Within RPBE at r²SCAN's lattice, B-site Si next to interstitial H in zinc-blende BN (0 charge state, C_3v configuration) is found to have a Si–H bond length at the defect of 1.427 Å.